Calculated properties

| formula | space group | case | theory | remark | result |
|---|---|---|---|---|---|
| rhombohedral LAO | R-3c, no. 167 | vacancy on the La sublattice, lowest formation energy configuration for each q | DD-r2SCAN | rough, as the host's stress is far from linear; not checked against measurements | relaxation volume of the defect with charge -2, electron chemical potential at the VBM 0.2 Å^3; relaxation volume in charge state -2 with the Fermi level at the conduction band minimum 2.9 Å^3 |
| B2 nickel monoaluminide | - | Ta on the Ni site | PBEsol | not checked against measurements | V<sub>rel</sub> 11.9 Å^3; slope of the defect formation energy versus biaxial strain in the (001) plane (tensile positive) -89 meV/%; strain derivative of the defect formation energy under uniaxial tension along [100] -27 meV/% |
| hexagonal silicon (Si) | P6<sub>3</sub>/mmc, no. 194 | Se_Si at the (0001) I3 (T2) stacking fault, defect charge of 0 | r2SCAN (VASP) | - | relaxation volume Ω<sub>rel</sub> in the bulk-like region distant from the fault 5.7 Å^3 |
| monoclinic hafnia | P2<sub>1</sub>/c, no. 14 | Te on the O site, lowest formation energy configuration for each q | HSE06 | not checked against measurements | Ω<sub>rel</sub> at q = 0 13.4 Å^3; dE_f/dε for biaxial strain in the (001) plane, tension positive, q = 0 -483 meV/%; dE_f/dε (uniaxial stress ∥ [100], tensile ε > 0, q = 0) -84 meV/% |
| monoclinic HZO (HfZrO<sub>4</sub>) | Pc, no. 7 | Sb on the Hf site, atomically ordered alloy, global-minimum geometry for each charge state q | DD-r2SCAN | not checked against measurements | relaxation volume of the defect with charge +1, electron chemical potential at the VBM 0.9 Å^3; relaxation volume in charge state +1 with the Fermi level at the conduction band minimum 3.0 Å^3; dΔE_f/dε for (001) in-plane biaxial strain (positive in tension), q = +1, ε<sub>F</sub> = 0 at the VBM -34 meV/%; first derivative of the defect formation energy with respect to tensile strain, [100] uniaxial stress, q = +1, Fermi level pinned at the top of the valence band -72 meV/% |
| alpha-aluminum oxide | - | Cd on the Al site, lowest formation energy configuration for each q | HSE06 | not checked against measurements | relaxation volume of the defect with charge +1, electron chemical potential at the VBM 10.5 Å^3; relaxation volume in charge state +1 with the Fermi level at the conduction band minimum 18.8 Å^3 |
| 4H-silicon carbide | - | O–As complex (O<sub>C</sub>–As<sub>Si</sub>), lowest formation energy configuration for each q | DD-r2SCAN | not checked against measurements | relaxation volume of the defect with charge +1, electron chemical potential at the VBM 3.9 Å^3; relaxation volume in charge state +1 with the Fermi level at the conduction band minimum 4.4 Å^3; dΔE_f/dε for (001) in-plane biaxial strain (positive in tension), q = +1, ε<sub>F</sub> = 0 at the VBM -194 meV/%; strain derivative of the defect formation energy for uniaxial stress along [100] (tensile strain positive), charge state +1, E<sub>F</sub> at the VBM, minimum over defect orientations -129 meV/%; max ∂E<sub>form</sub>/∂ε for [100] uniaxial stress, tension positive, maximum taken over orientations, charge state q = +1, ε<sub>F</sub> = VBM 27 meV/% |
| monoclinic IGZO (InGaZnO<sub>4</sub>) | P2/m, no. 10 | Pt on the Ga site, ordered-cation model, ground-state structure for each q | DD-r2SCAN | not checked against measurements | relaxation volume of the defect with charge +1, electron chemical potential at the VBM 7.1 Å^3; relaxation volume in charge state +1 with the Fermi level at the conduction band minimum 10.8 Å^3; dΔE_f/dε for (001) in-plane biaxial strain (positive in tension), q = +1, ε<sub>F</sub> = 0 at the VBM -26 meV/%; first derivative of the defect formation energy with respect to tensile strain, [100] uniaxial stress, q = +1, Fermi level pinned at the top of the valence band 61 meV/% |
| β-Ga2O3 | C2/m | C on O's site next to N on O's site, in its lowest form at each charge | HSE06 | not checked against measurements | relaxation volume of the defect with charge -1, electron chemical potential at the VBM 5.9 Å^3; relaxation volume in charge state -1 with the Fermi level at the conduction band minimum -1.5 Å^3; dΔE_f/dε for (001) in-plane biaxial strain (positive in tension), q = -1, ε<sub>F</sub> = 0 at the VBM -249 meV/%; first derivative of the defect formation energy with respect to tensile strain, [100] uniaxial stress, q = -1, Fermi level pinned at the top of the valence band -76 meV/% |
| wurtzite GaN | P63mc | Cu on Ga's site, in its lowest form at each charge | HSE06 | not checked against measurements | relaxation volume of the defect with charge -1, electron chemical potential at the VBM 1.6 Å^3; relaxation volume in charge state -1 with the Fermi level at the conduction band minimum -4.5 Å^3; dΔE_f/dε for (001) in-plane biaxial strain (positive in tension), q = -1, ε<sub>F</sub> = 0 at the VBM -41 meV/%; first derivative of the defect formation energy with respect to tensile strain, [100] uniaxial stress, q = -1, Fermi level pinned at the top of the valence band -14 meV/% |
| wurtzite aluminum nitride | P6<sub>3</sub>mc, no. 186 | Si in an interstitial position, in the lowest-energy configuration along its migration path | PBEsol | a rival form or path lies close; not checked against measurements | Ω<sub>rel</sub> at q = 0 21.8 Å^3 |
| Rh | Fm-3m | Ti on Rh's site next to a vacancy of Rh, in the lowest form on its migration path | RPBE | a rival form or path lies close; the same calculation in PBEsol missed its lab check | V<sub>rel</sub> -3.7 Å^3 |
| cubic cobalt (Co) | Fm-3m, no. 225 | substitutional P | RPBE | this method missed its lab check | V<sub>rel</sub> -1.5 Å^3; slope of the defect formation energy versus biaxial strain in the (111) plane (tensile positive) 26 meV/%; strain derivative of the defect formation energy under uniaxial tension along [100] 5 meV/% |
| bixbyite indium(III) oxide | Ia-3, no. 206 | H in an interstitial position, lowest formation energy configuration for each q | HSE06 | not checked against measurements | relaxation volume of the defect with charge +1, electron chemical potential at the VBM 3.6 Å^3; relaxation volume in charge state +1 with the Fermi level at the conduction band minimum 9.6 Å^3; minimum dE_f/dε over defect orientations for biaxial tensile strain in the (001) plane, q = +1, E<sub>F</sub> at the VBM -55 meV/%; maximum dE_f/dε over defect orientations for biaxial tensile strain in the (001) plane, q = +1, E<sub>F</sub> at the VBM -12 meV/%; strain derivative of the defect formation energy for uniaxial stress along [110] (tensile strain positive), charge state +1, E<sub>F</sub> at the VBM, minimum over defect orientations -21 meV/%; max ∂E<sub>form</sub>/∂ε for [110] uniaxial stress, tension positive, maximum taken over orientations, charge state q = +1, ε<sub>F</sub> = VBM 0 meV/% |
| hcp titanium | - | vacancy–Sn complex (V<sub>Ti</sub>–Sn<sub>Ti</sub>), in the lowest-energy configuration along its migration path | PBEsol | a rival form or path lies close; this method missed its lab check | V<sub>rel</sub> -2.9 Å^3 |
| zincblende aluminum arsenide | F-43m, no. 216 | H in an interstitial position, lowest formation energy configuration for each q | r2SCAN | not checked against measurements | relaxation volume of the defect with charge -1, electron chemical potential at the VBM 0.6 Å^3; relaxation volume in charge state -1 with the Fermi level at the conduction band minimum 3.7 Å^3; minimum dE_f/dε over defect orientations for biaxial tensile strain in the (001) plane, q = -1, E<sub>F</sub> at the VBM -10 meV/%; maximum dE_f/dε over defect orientations for biaxial tensile strain in the (001) plane, q = -1, E<sub>F</sub> at the VBM 12 meV/%; strain derivative of the defect formation energy for uniaxial stress along [110] (tensile strain positive), charge state -1, E<sub>F</sub> at the VBM, minimum over defect orientations -15 meV/%; max ∂E<sub>form</sub>/∂ε for [110] uniaxial stress, tension positive, maximum taken over orientations, charge state q = -1, ε<sub>F</sub> = VBM 27 meV/% |